Computed values

Formula & Space group & Case & Method & Remark & Result \\
\hline
isolated Co adatom on Mo(110) with 25% Ru in the top layer & - & - & r2SCAN+rVV10 & this method missed its lab check on metal adatoms; functionals disagree on its spin; the added element's arrangement is assumed & adsorption energy from the free atom (negative if bound) -4.302 eV \\
H interstitial in a stack of monoclinic HfO$_{2}$(010) between two Mo(110) electrodes & - & sheet concentration of 9.4×10¹³ cm⁻² in monoclinic-phase HfO$_{2}$, located 7.6 Å from the electrode's outer atomic plane at interface 1 & HSE06 hybrid DFT & one site in one model & charge state at the electrode's Fermi level -1 e; number of Bader electrons that the electrode gains from the defect -0.26; length of the H atom's shortest bond, to Hf 1.950 Å; Bader charge of the H atom -0.52 e \\
α-quartz SiO2 & P3221 & C on Si's site next to interstitial Li, charge 0, spin 1/2, about C1 symmetry, nucleus: Si with 4 O at 1.60 to 1.66 Å, 2.69 Å from the atom with the most spin & HSE06 hybrid DFT & the isotropic part lacks core polarization & isotropic ²⁹Si hyperfine coupling a -13.5 MHz; axial ²⁹Si hyperfine coupling b (A∥ = a + 2b) -1.69 MHz \\
W_Ni substitutional defect at the (011) twin boundary of MnP-type NiSi & - & solute coverage 1.51 atoms/nm² & r2SCAN + Landauer transport & this method missed its lab check on pure metals' clean boundaries; may not be converged & specific resistance added to the clean boundary's 0.14 fΩ m²; specific resistance 1.98 fΩ m²; mean electron reflection probability 52.7 %; Landauer conductance per area 0.2666 ×10¹⁵ S/m² \\
Si & Fd-3m & interstitial Hf at the perfect 60° dislocation, Burgers vector 1/2⟨110⟩, line along ⟨110⟩, glide plane (111), core structure: glide set, with a 5/7 ring and its core atoms paired along the line, one defect per 15.4 Å of line & HSE06 on r2SCAN geometries & not checked against measurements & transition level above the bulk valence band (0/-1, in the bulk) 1.10 eV \\
c-BN & - & N antisite on the B site, total spin moment of 1 μB in the -1 charge state and 0 μB in the -2 charge state, with a metastable structure in the -1 charge state & r2SCAN meta-GGA & this method missed its lab check & transition level above valence band (-1/-2) 4.19 eV; transition level below conduction band (-1/-2) 0.80 eV \\
amorphous Ga-Zn oxide (Ga:Zn = 5:1) & - & O atom (bonded to 3 Ga; 2.88 Å from the defect) at interstitial H (charge +1; as a hydroxyl; nearest metals Ga at 2.3 Å, Ga at 2.4 Å, Ga at 2.5 Å, Ga at 2.6 Å and Ga at 3.4 Å) & LAK on r2SCAN geometries & such values missed their lab check; a learned potential made the glass; includes a lasting rearrangement of the glass & quadrupole coupling C_Q of ¹⁷O 6.08 MHz \\
wurtzite ZnO with Ca on 8.33% of the cation sites & - & (0001) film at 0% biaxial strain, one quasi-random Zn44Ca4O48 cell, lowest unconstrained path found for polarization reversal in 48 formula units & DFT-LDA & not checked against measurements & switching barrier 59.5 meV per formula unit \\
cassiterite (SnO$_{2}$) & - & Hg at the Sn position, charge +1, spin 1/2, about C2h symmetry, nucleus: Sn with 6 O at 2.05 to 2.11 Å, 3.65 Å from the atom with the most spin, mean of 4 alike & PBEsol on HSE06 geometries & - & net spin on the atom (in its Voronoi cell) 0.000 electrons \\
amorphous In-Ga-Zn-O (In:Ga:Zn = 3:2:1) & - & H atom (neighbours In at 1.85 Å (which has 5 O), In at 1.89 Å (5 O); nearest O at 2.43 and 2.45 Å) at interstitial H (charge -1; as H on metal; nearest metals In at 1.9 Å, In at 1.9 Å, Zn at 2.3 Å, In at 2.7 Å and Ga at 3.3 Å) & r2SCAN meta-GGA & such values missed their lab check, which had only other elements; a learned potential made the glass; usually not the lowest form at this charge & quadrupole coupling C_Q of ²H 0.048 MHz; field-gradient asymmetry η 0.67 \\
complex of one nitrogen vacancy and 2 fluorine atoms near the interface of Al$_{2}$O$_{3}$ on Al$_{0.25}$Ga$_{0.75}$N(0001) & - & Ga-face Al$_{0.25}$Ga$_{0.75}$N(0001)/Al$_{2}$O$_{3}$, interface no. 1, 1.5 Å on the Al$_{0.25}$Ga$_{0.75}$N side & r2SCAN meta-GGA & one site in one model; a metastable level in HSE06; includes a wider rearrangement of the stack; the same calculation in HSE06 missed its lab check & transition level above valence band of Al0.25Ga0.75N (+1/0) 2.81 eV; transition level above valence band of Al0.25Ga0.75N (0/-1) 2.01 eV \\
the reactant complex of the gas-phase protolysis ScCp2Cl + HCl → ScCpCl2 + CpH & - & singlet & ωB97X-D3(BJ) & - & Sc-C distance (bond that the reaction breaks) 2.44 Å; Sc-C Mayer bond order (bond that the reaction breaks) 1.92; H-Cl distance (bond that the reaction breaks) 1.35 Å; H-Cl Mayer bond order (bond that the reaction breaks) 0.76; Sc-Cl distance (bond that the reaction forms) 2.79 Å; Sc-Cl Mayer bond order (bond that the reaction forms) 0.41 \\
the reaction BHOC(CH3)(CHC(CH3)(O))* → BOC(CH3)(CHC(CH3)(O))* + H* on Pt(111) & - & - & RPBE//rev-vdW-DF2 & the saddle has no imaginary mode on a rigid slab & activation barrier from the adsorbed reactant 0.09 eV \\
hydroxyl-terminated monoclinic HfO$_{2}$(-111) (2.3 terminal + 2.3 bridging OH per nm²) & - & ordered monolayer of the aminosilane C10H17NSi (O-H* + R-SiMe2(NMe2) → O-SiMe2R* + HNMe2, R = phenyl), surface density 2.29 molecules per nm², 1 in each cell & BEEF-vdW on rev-vdW-DF2 geometries & not checked against measurements & reaction energy per molecule (from the uncoated surface and the gas, negative if favourable) -1.17 eV \\
amorphous GeSe & - & reaction Ge-Se + H2O → Ge-OH + H-Se of one molecule with one Ge-Se bond, lowest found in a search over such bonds & rev-vdW-DF2 on r2SCAN+rVV10 geometries & the same calculation in r2SCAN+rVV10 missed its lab check on reaction energies; a learned potential made the glass & reaction energy (from the free gas and the empty glass, negative if favourable) 0.03 eV \\
the gas-phase dissociative electron attachment e⁻ + ScCl2(OtBu) → ScCl2⁻ + OtBu & - & - & B2GP-PLYP-D3(BJ)//ωB97X-D3(BJ) & not checked against measurements & thermochemical threshold energy at 0 K 3.85 eV \\
gaseous SiMe3F & - & name: fluorotrimethylsilane & binary-encounter-Bethe (BEB) theory on G0W0 levels//ωB97X-D3(BJ) & not checked against measurements & electron energy at the peak of the ionization cross section 78 eV \\
InSb (F-43m) with Si on 1.56% of the Sb sites (2.3×10²⁰ cm⁻³) & - & periodic array of neutral dopants, at the undoped r2SCAN+rVV10 lattice, no spin-orbit coupling & TASK on r2SCAN geometries & not checked against measurements & number of free holes per dopant 1 \\
amorphous In-Ga-Zn-O (In:Ga:Zn = 4:1:1) & - & In atom (with a share of the trapped electrons; neighbours O at 2.11, 2.12, 2.17 and 2.17 Å; nearest metal In at 2.94 Å; 1.87 Å from the defect) at an O vacancy (charge 0; the missing O was bonded to 2 In and 1 Ga; nearest metals In at 1.3 Å, In at 1.9 Å, Ga at 2.6 Å, Zn at 3.1 Å and In at 3.9 Å) & r2SCAN meta-GGA & a learned potential made the glass & gain of s electrons in the atom's sphere (relative to the same atom without the defect) 0.05 \\
Be_Ni in a-Ni$_{60}$Nb$_{40}$ & - & averaged over sites & RPBE on r2SCAN geometries & not checked against measurements; a learned potential made the glass; some hops differ from the host atom's; only 2 sites gave a value; sites were chosen for an easy hop of the host's atom & binding energy to a neighbouring Ni vacancy (positive if they attract) -0.18 eV \\
amorphous In-Zn oxide (In:Zn = 2:1) & - & In atom (bonded to 6 O; 3.74 Å from the defect) at an O vacancy (charge +2; the missing O was bonded to 3 In and 1 Zn; nearest metals Zn at 2.0 Å, In at 2.4 Å, In at 2.5 Å, In at 2.6 Å and In at 3.3 Å) & r2SCAN meta-GGA & such values missed their lab check, which had only other elements; a learned potential made the glass & quadrupole coupling C_Q of ¹¹⁵In -109 MHz; field-gradient asymmetry η 0.72 \\
CH$_{3}$OH adsorbed on the Ru(0001) surface precovered with 2.9 × 10^14 CH$_{2}$CHCH$_{2}$/cm² & - & cell cross-section 1.02 nm^2 & RPBE//rev-vdW-DF2 & the same calculation in rev-vdW-DF2 missed its lab check on clean surfaces & adsorption energy (negative if bound) 0.01 eV \\
tetragonal RuO$_{2}$ & P4$_{2}$/mnm & $\mathrm{P_{i}}$ diffusion, transport along [001], the axis of lowest mobility & PBEsol + harmonic transition-state theory on rescaled r2SCAN geometries and vibrations & not checked against measurements; run without spin, though r2SCAN would give the crystal moments; one saddle of the network is mostly a move of host atoms, with an assumed prefactor; a lower path may have been missed; most of the impurity would be trapped at vacancies, so a measured diffusivity would be lower & log10 of the diffusivity in m²/s (100 °C) -31.5; log10 of the diffusivity in m²/s (400 °C) -20.5; log10 of the diffusivity in m²/s (800 °C) -15.6; activation energy of diffusion (Arrhenius slope at 400 °C) 1.77 eV; log10 of the diffusion prefactor D0 in m²/s (400 °C) -7.3 \\
InP & - & Pt at the In position, M$_{tot}$ = 2 μ_B at q = +1, M$_{tot}$ = 3 μ_B at q = 0 & DD-r2SCAN + one-dimensional multiphonon theory with HSE06 coupling & the spin is unsure; from an extrapolated curve; such values missed their lab check badly, and real capture can be far faster & direct multiphonon capture cross-section at 300 K (hole capture at charge 0) 1.8e-15 cm² \\